Computed values

Crystal  Space group  observed  Method  Remark  Energy of formation [eV per atom]
trigonal SrAl2H2  P-3m1, trigonal  -  PBEsol  -  -0.33
tetragonal TaZrN  P4/nmm, tetragonal  -  optPBE-vdW  -  -0.79
orthorhombic Ba2SiO4  Fddd, orthorhombic  Ba2SiO4 (Pnma): formation enthalpy -2287.8 kJ/mol (298 K)  LDA  doubtful: it includes the strain energy of another functional's geometry  -3.29
ZrCuAg2  I4/mmm  -  HSE06  -  0.07
monoclinic GaAl2BSb4  Pm, monoclinic  -  LDA  -  0.09
rhombohedral In4NSb3  R3m, rhombohedral  -  PBEsol  -  0.21
rhombohedral ordered Cd0.4Zn0.6S0.6Se0.4  R3m, rhombohedral  -  MS0  -  -0.66
Sr3In4O9  R3  -  r2SCAN  -  -2.26
cubic LaAu4Pd  F-43m, cubic  -  PBEsol  -  -0.50
tetragonal Ba3SiO5  I4/mcm, tetragonal  -  optB88-vdW  doubtful: it includes the strain energy of another functional's geometry  -3.22
triclinic NaLiCdSnS3Se  P1, triclinic  -  WC  doubtful: it includes the strain energy of another functional's geometry  -0.78
monoclinic AuSn2Bi3  Cc, monoclinic  -  r2SCAN+rVV10  -  0.15
triclinic Mg3Hf4Zr2N3  P-1, triclinic  -  PBEsol  -  -0.94
hexagonal PdAgO2  P63/mmc, hexagonal  -  MACE-MPA-0 (machine-learned potential)  -  -0.39
triclinic CuAgAl2Se2Te2  P1, triclinic  -  r2SCAN  -  -0.57
hexagonal BaMgAg  P-6m2, hexagonal  -  SG4  -  -0.11
PdAlO2  P63/mmc  -  r2SCAN  -  -2.23
hexagonal Zr4SiC2Sb  P-6m2, hexagonal  -  r2SCAN  -  -0.89
tetragonal YScO2S  P4mm, tetragonal  -  WC  -  -3.18
trigonal ordered CdBeS0.5Se1.5  P3m1, trigonal  -  LDA  doubtful: it includes the strain energy of another functional's geometry  -0.62
AuAg4  Immm  -  r2SCAN+SOC  doubtful: it includes the strain energy of another functional's geometry  -0.04
orthorhombic ordered Rb0.5K0.5AuSe0.75S0.25  Imm2, orthorhombic  -  PBEsol  -  -0.68
tetragonal SrNiSi  P4/nmm, tetragonal  -  PBEsol  -  -0.54
monoclinic ordered In0.5Ga0.5SeI  Cm, monoclinic  -  r2SCAN+D3(BJ)  -  -0.75
tetragonal Pb2C  I-4m2, tetragonal  -  MS2  -  1.16
rhombohedral Cu4LiI5  R-3m, rhombohedral  -  PET-OMat-S (machine-learned potential)  -  -0.27
Al6Si5  R-3c  -  LDA  doubtful: it includes the strain energy of another functional's geometry  0.12
tetragonal Ti2Ru3AgAl2  I-4m2, tetragonal  -  AM05  -  -0.57
rhombohedral AgIrS2  R3m, rhombohedral  -  r2SCAN  -  -0.28
cubic CdZrCu4  F-43m, cubic  -  MS-PBEl  -  -0.19
cubic TaNiCuZn  F-43m, cubic  -  PET-OMat-S (machine-learned potential)  -  -0.11
monoclinic HfSnSe2Te2  C2/m, monoclinic  -  mBEEF  doubtful: it includes the strain energy of another functional's geometry  -0.62